Relaxed structures from a DFT study of an N vacancy near the interface of Al2SiO5 on GaN(0001)

They can include metastable forms and reference structures, such as a clean host or a free molecule. Learned potentials proposed many of the starting structures, and made any amorphous part.

A reaction's end (Al30Ga75H5N74O76Si15, charge +2), relaxed in HSE06:
275
Lattice="11.4785 0 0 -0.4415 11.47 0 0.5053 -0.5656 23.5528" pbc="T T T"
N 3.557 0.922 -0.001
N 0.456 1.679 0.015
N 0.943 10.109 0.048
N 2.667 3.959 0.112
N 8.042 5.552 0.11
N 10.265 7.846 0.089
N 7.177 8.59 0.075
N 9.327 10.879 0.095
H 1.704 7.154 0.34
Ga 8.428 0.741 0.503
Ga 5.357 1.51 0.474
Ga 7.543 3.732 0.543
Ga 10.652 3.015 0.611
Ga 4.472 4.51 0.614
Ga 9.819 6.015 0.649
Ga 6.665 6.802 0.64
Ga 3.804 7.585 0.646
Ga 5.808 9.851 0.564
Ga 2.774 10.56 0.599
Ga 2.216 2.173 0.683
Ga -0.391 11.414 0.721
Ga 1.331 5.112 0.771
Ga 0.497 8.373 0.776
Ga 8.873 9.096 0.75
N 5.369 1.455 2.446
N 8.442 0.695 2.473
N 7.567 3.737 2.502
N 5.804 9.885 2.515
N 2.726 10.617 2.541
N 2.269 2.193 2.6
N 10.671 2.995 2.557
N 4.486 4.494 2.567
N 1.402 5.286 2.64
N 9.799 6.045 2.588
N 6.686 6.809 2.59
N 3.602 7.569 2.559
N -0.374 11.392 2.626
N 0.525 8.344 2.655
N 8.911 9.103 2.65
Ga 6.687 0.195 3.166
Ga 3.624 0.93 3.195
Ga 8.889 2.472 3.169
Ga 5.815 3.223 3.175
Ga 2.746 3.976 3.24
Ga 8.011 5.522 3.193
Ga 4.933 6.272 3.217
Ga 7.116 8.595 3.218
Ga 4.054 9.365 3.214
Ga 9.32 10.906 3.235
Ga 0.502 1.714 3.253
Ga 11.091 4.763 3.258
Ga 1.862 7.069 3.267
Ga 10.223 7.819 3.277
Ga 0.975 10.144 3.268
N 6.701 0.183 5.117
N 3.617 0.932 5.141
N 8.911 2.467 5.115
N 5.819 3.229 5.119
N 8.027 5.525 5.137
N 4.928 6.29 5.149
N 4.053 9.357 5.149
N 0.521 1.702 5.185
N 2.73 3.986 5.169
N 11.122 4.76 5.175
N 1.856 7.066 5.188
N 10.244 7.832 5.198
N 7.132 8.598 5.157
N 0.973 10.133 5.192
N 9.346 10.895 5.166
Ga 11.552 -0.081 5.837
Ga 8.464 0.696 5.792
Ga 5.379 1.454 5.781
Ga 2.295 2.203 5.819
Ga 10.668 2.974 5.801
Ga 7.585 3.736 5.77
Ga 4.501 4.505 5.791
Ga 1.416 5.271 5.808
Ga 9.792 6.037 5.794
Ga 6.695 6.804 5.781
Ga 3.63 7.574 5.817
Ga 0.537 8.349 5.837
Ga 8.9 9.108 5.807
Ga 5.814 9.873 5.803
Ga 2.742 10.627 5.835
N 8.486 0.691 7.733
N 5.379 1.462 7.718
N 10.686 2.974 7.737
N 7.595 3.732 7.712
N 4.498 4.511 7.728
N 1.425 5.276 7.74
N 9.817 6.037 7.721
N 6.698 6.8 7.719
N 3.638 7.572 7.747
N 8.915 9.098 7.747
N 5.814 9.87 7.747
N 11.555 -0.09 7.787
N 2.298 2.201 7.772
N 0.558 8.363 7.775
N 2.745 10.621 7.783
Ga 6.711 0.196 8.348
Ga 8.039 5.53 8.313
Ga 3.641 0.928 8.408
Ga 0.517 1.698 8.395
Ga 8.925 2.473 8.379
Ga 5.822 3.245 8.361
Ga 2.743 4.003 8.385
Ga 11.139 4.758 8.354
Ga 4.939 6.285 8.399
Ga 1.88 7.062 8.383
Ga 10.261 7.826 8.355
Ga 7.145 8.582 8.37
Ga 4.061 9.335 8.445
Ga 9.338 10.871 8.422
Ga 0.984 10.148 8.462
N 8.066 5.54 10.232
N 6.719 0.22 10.267
N 8.948 2.488 10.334
N 5.823 3.262 10.3
N 2.735 4.005 10.345
N 11.159 4.751 10.294
N 4.938 6.264 10.347
N 1.892 7.059 10.306
N 10.303 7.808 10.282
N 7.14 8.567 10.305
N 3.655 0.928 10.364
N 0.512 1.693 10.352
N 4.063 9.307 10.404
N 9.31 10.856 10.392
N 0.984 10.185 10.456
Ga 9.825 6.037 10.838
Ga 5.424 1.465 10.931
Ga 2.298 2.205 10.874
Ga 7.6 3.79 10.867
Ga 1.424 5.304 10.923
Ga 6.717 6.774 10.887
Ga 0.574 8.337 10.907
Ga 5.847 9.884 10.908
Ga 11.488 -0.067 11.025
Ga 8.446 0.71 10.962
Ga 10.703 3.001 10.965
Ga 4.502 4.506 11.002
Ga 8.914 9.015 10.994
Ga 3.63 7.516 11.101
Ga 2.809 10.617 11.109
H 9.07 8.647 12.474
O 6.035 10.34 12.619
O 2.288 2.045 12.741
O 7.587 3.816 12.718
O 9.783 5.646 12.675
O 6.85 6.398 12.669
O 0.975 8.288 12.693
O 8.382 1.071 12.833
O 5.518 1.795 12.798
O 1.162 5.472 12.811
O 11.111 0.352 12.878
O 11.139 3.139 12.864
O 4.2 4.14 12.858
O 3.574 7.048 12.877
O 3.295 10.684 12.889
Al 7.166 2.248 13.444
Al 11.136 4.819 13.446
Al 0.646 1.748 13.485
Al 3.927 2.23 13.537
Al 8.198 5.428 13.501
Al 2.185 6.579 13.767
Al 9.547 0.168 13.867
O 8.205 10.064 13.992
Si 6.52 10.06 14.088
Si 0.619 8.837 14.153
Al 6.378 7.058 14.265
Si 4.342 4.743 14.383
Si 2.901 10.875 14.418
O 10.57 8.823 14.528
O 1.413 10.194 14.507
O 8.149 7.048 14.589
O 5.967 8.655 14.623
O 3.552 0.99 14.779
O 5.558 5.633 14.823
Al 8.893 8.617 14.845
O 8.729 4.524 14.915
O 2.911 5.314 14.997
O 1.242 7.531 14.995
O 0.847 1.616 15.132
O 7.242 2.379 15.129
O 4.284 3.224 15.051
O 6.604 -0.317 15.19
O 11.178 5.266 15.201
O 9.728 0.725 15.458
O 3.638 10.325 15.83
Si 9.769 4.829 16.031
Al 0.109 6.797 16.3
O 8.632 9.196 16.427
Al 3.945 2.155 16.484
Si 6.828 2.395 16.625
Al 1.214 1.152 16.695
Al 2.525 4.674 16.739
Al 5.282 10.98 16.652
O 5.514 1.399 16.855
O 9.757 6.228 16.908
O 1.449 3.296 17.016
O 10.03 3.553 16.998
O 0.848 10.797 16.961
Al 9.511 1.088 17.059
O 1.534 6.091 17.123
O 2.872 1.055 17.346
O 6.572 3.797 17.326
O 11.308 8.219 17.288
O 4.141 6.895 17.44
Al 2.72 10.706 17.363
O 3.895 3.755 17.549
O 7.893 1.597 17.643
O 6.815 6.843 17.81
O 6.598 10.071 17.831
Al 11.488 3.269 17.907
Si 0.501 9.499 17.892
Si 8.206 9.627 17.861
O 11.229 1.411 17.958
Al 2.543 7.311 17.975
O 2.122 9.067 18.053
Al 8.524 6.779 18.21
O 4.276 10.759 18.205
O 9.436 -0.365 18.271
Si 5.374 6.931 18.485
Al 5.373 4.009 18.56
O 8.597 8.438 18.87
Al 5.462 10.044 19.246
O 11.368 10.169 19.209
Al 10.836 0.098 19.278
O 8.883 5.399 19.265
O 11.331 4.164 19.403
O 5.039 8.275 19.432
Al 7.515 1.755 19.479
O 5.269 5.559 19.453
O 2.252 6.599 19.473
O 9.151 2.635 19.589
O 6.066 2.764 19.741
Si 9.711 4.184 19.783
O 7.052 0.075 20.046
O 10.793 0.944 20.89
Si 2.282 6.643 21.027
O 5.198 10.019 21.124
O 1.88 -0.421 21.346
O 1.558 2.655 21.287
O 0.408 6.394 21.348
O 7.864 9.712 21.343
O 7.667 2.04 21.364
O 4.691 3.744 21.428
O 10.082 3.943 21.41
Al 5.505 5.654 21.449
O 9.292 7.16 21.394
O 6.279 7.314 21.414
Al 4.738 8.277 21.439
O 2.305 8.375 21.357
Al 9.46 2.195 21.522
Si 6.338 3.146 21.499
Al 0.427 4.397 21.501
O 6.977 4.62 21.452
O 2.159 5.013 21.522
O 3.899 6.671 21.538
Si 6.659 10.745 21.515
O 11.259 8.944 21.577
Al 0.969 1.043 21.703
Al 7.83 8.008 21.733
Al 3.026 3.535 21.825
Si 1.27 9.53 21.85
Si 10.757 7.434 21.897
H 3.977 0.307 22.537
H 8.478 5.009 22.643
H 9.868 10.216 22.635
N 7.137 -0.346 23.257
N 9.444 1.941 23.416
N 6.255 2.718 23.353
N 4.556 8.731 23.428
N 11.669 4.244 23.483
N 5.428 5.683 23.533

A reaction's end (Al30Ga75H5N74O76Si15, charge +2), relaxed in HSE06:
275
Lattice="11.4785 0 0 -0.4415 11.47 0 0.5053 -0.5656 23.5528" pbc="T T T"
N 3.549 0.938 0.048
N 7.2 8.583 0.048
N 0.43 1.667 0.077
N 2.634 3.987 0.097
N 8.006 5.569 0.086
N 10.331 7.851 0.11
N 0.977 10.092 0.051
N 9.334 10.873 0.111
Ga 8.426 0.737 0.527
Ga 5.349 1.507 0.523
Ga 10.651 3.037 0.64
Ga 7.521 3.744 0.567
Ga 4.451 4.522 0.613
Ga 9.82 6.019 0.619
Ga 6.599 6.819 0.617
Ga 3.546 7.552 0.642
Ga 5.803 9.824 0.56
Ga 2.788 10.575 0.619
Ga 2.205 2.194 0.729
Ga 0.693 8.214 0.749
Ga 1.379 5.301 0.761
Ga 8.901 9.076 0.756
Ga -0.379 11.372 0.761
N 8.444 0.693 2.49
N 5.371 1.448 2.486
N 7.566 3.742 2.517
N 5.81 9.88 2.51
N 2.267 2.195 2.632
N 10.664 2.997 2.575
N 4.476 4.503 2.564
N 9.797 6.04 2.564
N 6.673 6.805 2.565
N 3.599 7.572 2.592
N 2.734 10.618 2.558
N 1.398 5.283 2.662
N 0.542 8.335 2.655
N 8.913 9.095 2.652
N -0.369 11.381 2.653
Ga 6.69 0.186 3.178
Ga 3.623 0.927 3.216
Ga 8.884 2.474 3.182
Ga 5.808 3.23 3.18
Ga 2.735 3.986 3.248
Ga 8.01 5.53 3.182
Ga 4.922 6.282 3.215
Ga 7.116 8.587 3.209
Ga 4.06 9.355 3.217
Ga 9.32 10.897 3.242
Ga 0.497 1.712 3.265
Ga 11.096 4.767 3.255
Ga 1.864 7.065 3.298
Ga 10.243 7.815 3.254
Ga 0.983 10.123 3.27
N 6.706 0.177 5.129
N 8.911 2.464 5.126
N 5.818 3.229 5.126
N 8.027 5.526 5.129
N 7.134 8.591 5.149
N 3.618 0.932 5.16
N 0.52 1.701 5.196
N 2.732 3.986 5.181
N 11.122 4.758 5.178
N 4.931 6.288 5.153
N 1.859 7.061 5.217
N 10.248 7.827 5.186
N 4.06 9.355 5.158
N 0.978 10.128 5.199
N 9.347 10.892 5.171
Ga 11.555 -0.084 5.834
Ga 8.467 0.692 5.799
Ga 5.383 1.452 5.786
Ga 2.296 2.203 5.827
Ga 10.668 2.974 5.805
Ga 7.585 3.737 5.767
Ga 4.501 4.505 5.795
Ga 1.415 5.268 5.816
Ga 9.793 6.035 5.785
Ga 6.697 6.801 5.779
Ga 3.635 7.572 5.823
Ga 0.538 8.346 5.837
Ga 8.902 9.101 5.795
Ga 5.819 9.866 5.806
Ga 2.748 10.623 5.836
N 8.492 0.686 7.742
N 5.386 1.456 7.726
N 10.69 2.973 7.743
N 7.599 3.727 7.712
N 4.501 4.507 7.735
N 9.817 6.029 7.712
N 6.702 6.796 7.719
N 8.916 9.097 7.736
N 11.558 -0.089 7.784
N 2.301 2.2 7.784
N 1.428 5.275 7.752
N 3.643 7.569 7.757
N 0.558 8.362 7.776
N 5.824 9.863 7.751
N 2.756 10.617 7.784
Ga 6.718 0.187 8.35
Ga 8.042 5.524 8.308
Ga 10.255 7.82 8.334
Ga 3.645 0.924 8.409
Ga 0.519 1.696 8.397
Ga 8.93 2.469 8.379
Ga 5.827 3.242 8.358
Ga 2.747 4.003 8.391
Ga 11.142 4.757 8.355
Ga 4.944 6.281 8.398
Ga 1.881 7.064 8.384
Ga 7.154 8.576 8.371
Ga 4.071 9.332 8.444
Ga 0.99 10.15 8.445
Ga 9.348 10.864 8.419
N 8.068 5.527 10.227
N 10.287 7.798 10.25
N 6.729 0.206 10.273
N 8.956 2.479 10.339
N 5.829 3.255 10.3
N 11.166 4.751 10.298
N 4.943 6.258 10.347
N 1.887 7.071 10.318
N 7.155 8.556 10.31
N 3.66 0.922 10.372
N 0.516 1.692 10.358
N 2.74 4.01 10.356
N 4.081 9.306 10.406
N 0.997 10.192 10.428
N 9.328 10.846 10.395
Ga 9.824 6.035 10.826
Ga 5.434 1.458 10.915
Ga 2.303 2.205 10.87
Ga 7.606 3.779 10.861
Ga 1.427 5.312 10.929
Ga 6.724 6.764 10.883
Ga 0.548 8.35 10.859
Ga 5.864 9.872 10.917
Ga 11.508 -0.073 11.028
Ga 8.463 0.695 10.953
Ga 10.71 3.002 10.969
Ga 4.511 4.501 11.001
Ga 8.929 9.005 10.995
Ga 3.636 7.516 11.085
Ga 2.811 10.605 11.098
H 9.132 8.651 12.481
O 6.15 10.281 12.632
O 2.299 2.044 12.737
O 7.593 3.787 12.716
O 9.777 5.638 12.66
O 6.852 6.37 12.665
O 0.649 8.429 12.656
O 8.406 1.03 12.833
O 5.536 1.749 12.79
O 1.178 5.486 12.829
O 11.143 0.35 12.897
O 11.152 3.154 12.87
O 4.233 4.118 12.865
O 3.574 7.061 12.861
O 3.267 10.574 12.894
Al 7.185 2.209 13.426
Al 11.133 4.841 13.448
Al 0.662 1.768 13.496
Al 3.943 2.173 13.527
Al 8.204 5.39 13.498
Al 2.304 6.448 13.816
Al 9.579 0.157 13.867
O 8.319 9.998 14.05
Si 6.608 10.013 14.11
Si 0.651 8.769 14.179
Al 6.391 7.031 14.256
Si 4.418 4.661 14.401
Si 2.874 10.829 14.414
O 1.363 10.17 14.546
O 8.151 7.001 14.59
O 3.527 0.941 14.74
O 6.015 8.628 14.654
O 5.589 5.606 14.835
O 8.768 4.505 14.915
O 1.469 7.543 14.94
O 10.703 8.365 14.876
Al 8.943 8.517 14.92
O 4.386 3.143 15.036
O 2.97 5.21 15.012
O 7.321 2.335 15.104
O 6.685 -0.35 15.196
O 0.862 1.704 15.151
O 11.156 5.36 15.185
O 9.791 0.682 15.464
O 3.65 10.317 15.822
Si 9.768 4.906 16.044
Al 11.534 6.961 16.162
Al 4.018 2.193 16.523
O 8.662 9.138 16.482
Si 6.88 2.408 16.59
Al 5.311 10.973 16.63
Al 1.239 1.242 16.717
O 5.573 1.399 16.825
Al 2.495 4.685 16.758
O 9.685 6.305 16.91
O 1.493 6.117 17.025
O 0.852 10.876 16.987
Al 9.523 1.013 17.06
O 1.444 3.297 17.11
O 10.044 3.682 17.065
O 6.587 3.834 17.223
O 2.912 1.107 17.334
O 4.107 6.955 17.425
O 11.43 8.219 17.402
Al 2.752 10.769 17.352
O 3.922 3.803 17.513
O 7.943 1.625 17.625
Al 2.47 7.383 17.828
O 6.601 10.049 17.826
O 6.763 6.82 17.868
Si 0.546 9.572 17.927
Si 8.196 9.597 17.897
O 11.186 1.44 17.989
Al 11.46 3.3 17.963
O 2.173 9.16 18.047
Al 8.483 6.768 18.235
O 4.31 10.813 18.186
O 9.438 -0.4 18.278
Al 5.431 4.073 18.506
Si 5.308 6.978 18.506
O 8.55 8.415 18.931
Al 5.468 10.092 19.25
O 11.392 10.225 19.242
Al 10.806 0.111 19.304
O 8.851 5.405 19.332
Al 7.495 1.776 19.442
O 2.173 6.723 19.368
O 11.333 4.168 19.5
O 5.175 5.594 19.481
O 5.006 8.322 19.455
O 9.121 2.648 19.64
O 6.109 2.832 19.615
Si 9.69 4.188 19.835
O 7.085 0.074 20.007
O 10.67 0.898 20.934
Si 2.247 7.074 20.86
O 5.219 10.086 21.132
O 2.426 8.703 21.173
O 1.394 2.549 21.287
O 7.896 9.75 21.344
O 1.856 -0.309 21.369
O 7.578 1.989 21.37
O 4.548 2.519 21.43
O 2.303 4.72 21.352
O 9.421 7.201 21.394
O 6.287 7.394 21.405
Si 6.155 2.92 21.532
O 10.046 3.928 21.457
Al 0.458 4.164 21.501
O 6.54 4.479 21.483
Al 5.473 5.826 21.468
O 0.724 6.589 21.472
O 3.766 6.765 21.494
Al 4.722 8.393 21.486
Si 6.69 10.787 21.518
Al 9.372 2.179 21.557
O 11.327 9.007 21.578
Al 7.904 8.04 21.71
Al 0.804 0.989 21.79
Al 3.013 3.123 21.822
Si 1.303 9.661 21.881
Si 10.876 7.497 21.951
H 2.626 5.287 22.066
H 4.008 0.387 22.583
H 8.498 5.012 22.622
H 9.865 10.222 22.65
N 7.142 -0.341 23.269
N 9.427 1.949 23.437
N 6.256 2.71 23.431
N 4.543 8.723 23.435
N 11.702 4.252 23.46
N 5.319 5.731 23.496
